Calculated properties

* Zr$_6$CAs$_5$ (C2/m): DFT-PBEsol average distance from the As site to its 6 nearest neighbors 2.730 Å